Computed values

We ran an optimally tuned hybrid with spin-orbit coupling on SrSO4 in I41/a and found that its calculated band gap is 10.18 eV.